{"compound": "Sr2MgSnO5", "space_group": "Cmc21, No. 36", "method": "DFT (r2SCAN)", "high-frequency dielectric constant": 3.62, "ionic dielectric constant": 9.60, "index of refraction": 1.90, "birefringence Δn": 0.103, "electronic zero-frequency reflectivity R(0)": 0.097, "electronic polarisability [Å³ per formula unit]": 13.8}
{"compound": "Ca5V3O13", "space_group": "P63/m, No. 176", "method": "r²SCAN and HSE06", "high-frequency dielectric constant": 3.23, "ionic dielectric constant": 6.82, "index of refraction": 1.80, "birefringence Δn": 0.028, "electronic zero-frequency reflectivity R(0)": 0.081, "electronic polarisability [Å³ per formula unit]": 29.5}
{"compound": "BaSr4Ti5O15", "space_group": "P4/mmm, No. 123", "method": "hybrid DFT (HSE06)", "high-frequency dielectric constant": 5.15, "index of refraction": 2.27, "birefringence Δn": 0.000, "electronic zero-frequency reflectivity R(0)": 0.151, "electronic polarisability [Å³ per formula unit]": 41.9}
{"compound": "BaEr2Se4", "space_group": "Pnma", "method": "r²SCAN and r²SCAN+rVV10", "high-frequency dielectric constant": 6.23, "ionic dielectric constant": 8.11, "index of refraction": 2.50, "birefringence Δn": 0.077, "electronic zero-frequency reflectivity R(0)": 0.183, "electronic polarisability [Å³ per formula unit]": 29.7}
{"compound": "As2SO6", "space_group": "P21212, No. 18", "method": "hybrid DFT (HSE06)", "high-frequency dielectric constant": 3.16, "index of refraction": 1.78, "birefringence Δn": 0.172, "electronic zero-frequency reflectivity R(0)": 0.078, "electronic polarisability [Å³ per formula unit]": 12.5}
{"compound": "CaInNbO5", "space_group": "C2/c, No. 15", "method": "DFT (r2SCAN)", "remark": "has imaginary modes", "high-frequency dielectric constant": 4.13, "index of refraction": 2.03, "birefringence Δn": 0.085, "electronic zero-frequency reflectivity R(0)": 0.116, "electronic polarisability [Å³ per formula unit]": 14.7, "highest polar LO phonon frequency [1/cm]": 777}
{"compound": "Ca2TeF2", "space_group": "I4/mmm", "method": "hybrid DFT (HSE06)", "high-frequency dielectric constant": 4.45, "index of refraction": 2.11, "birefringence Δn": 0.339, "electronic zero-frequency reflectivity R(0)": 0.127, "electronic polarisability [Å³ per formula unit]": 12.5}
{"compound": "AgScSeS", "space_group": "R3m, No. 160", "method": "hybrid DFT (HSE06)", "high-frequency dielectric constant": 7.10, "index of refraction": 2.66, "birefringence Δn": 0.025, "electronic zero-frequency reflectivity R(0)": 0.206, "electronic polarisability [Å³ per formula unit]": 14.3}
{"compound": "C2H3AgN4", "space_group": "C2/c, No. 15", "method": "hybrid DFT (HSE06)", "high-frequency dielectric constant": 3.03, "index of refraction": 1.74, "birefringence Δn": 0.210, "electronic zero-frequency reflectivity R(0)": 0.073, "electronic polarisability [Å³ per formula unit]": 9.63}
{"compound": "Co2P2O7", "space_group": "P21/c", "method": "hybrid DFT (HSE06)", "high-frequency dielectric constant": 3.07, "index of refraction": 1.75, "birefringence Δn": 0.030, "electronic zero-frequency reflectivity R(0)": 0.075, "electronic polarisability [Å³ per formula unit]": 11.5}
{"compound": "BaGe(AsO4)2", "space_group": "C2/m, No. 12", "method": "hybrid DFT (HSE06)", "high-frequency dielectric constant": 3.00, "index of refraction": 1.73, "birefringence Δn": 0.033, "electronic zero-frequency reflectivity R(0)": 0.072, "electronic polarisability [Å³ per formula unit]": 16.0}
{"compound": "LiPr2(CN2)2F3", "space_group": "C2/c, No. 15", "method": "DFT (r2SCAN)", "high-frequency dielectric constant": 3.63, "ionic dielectric constant": 8.30, "index of refraction": 1.91, "birefringence Δn": 0.395, "electronic zero-frequency reflectivity R(0)": 0.097, "electronic polarisability [Å³ per formula unit]": 16.5}
{"compound": "CuAu3Te2", "space_group": "R-3m, No. 166", "method": "r²SCAN and r²SCAN+rVV10", "remark": "has imaginary modes", "high-frequency dielectric constant": 11.6, "index of refraction": 3.40, "birefringence Δn": 0.126, "electronic zero-frequency reflectivity R(0)": 0.298, "electronic polarisability [Å³ per formula unit]": 29.9, "highest polar LO phonon frequency [1/cm]": 213}
{"compound": "Sr3CaPtO6", "space_group": "R-3c, No. 167", "method": "DFT (r2SCAN)", "high-frequency dielectric constant": 4.21, "ionic dielectric constant": 8.20, "index of refraction": 2.05, "birefringence Δn": 0.072, "electronic zero-frequency reflectivity R(0)": 0.119, "electronic polarisability [Å³ per formula unit]": 19.4}
{"compound": "K3PO4", "space_group": "Pnma, No. 62", "method": "DFT (r2SCAN)", "high-frequency dielectric constant": 2.32, "ionic dielectric constant": 3.97, "index of refraction": 1.52, "birefringence Δn": 0.004, "electronic zero-frequency reflectivity R(0)": 0.043, "electronic polarisability [Å³ per formula unit]": 9.78, "lab value": "refractive index 1.5"}
{"compound": "Ba6Zn7F26", "space_group": "C2/m, No. 12", "method": "DFT (r2SCAN)", "remark": "has imaginary modes", "high-frequency dielectric constant": 2.46, "index of refraction": 1.57, "birefringence Δn": 0.010, "electronic zero-frequency reflectivity R(0)": 0.049, "electronic polarisability [Å³ per formula unit]": 42.9, "highest polar LO phonon frequency [1/cm]": 489}